DFT-r2SCAN gives Si4TaTiZr2 in #47 a calculated electronic band gap of 0.00 eV.
HSE06@PBE predicts that As2Cd2Sr in #164 has a calculated electronic band gap of 0.88 eV.